At the r2SCAN+rVV10 with HSE06 band edges level, Ni at the Cd position in zinc-blende cadmium selenide in F-43m, no. 216 (in the growth that favours it most) shows a formation energy (EF = Eg/2) of 0.66 eV.

According to r2SCAN with HSE06 band edges, F at the O position in Mg3Nb2O8 in Cmce, no. 64 (site 16g at 0.24 0.12 0.49, in the growth that favours it most) (remark: further charges may be stable) has a formation energy (EF = Eg/2) of 0.49 eV.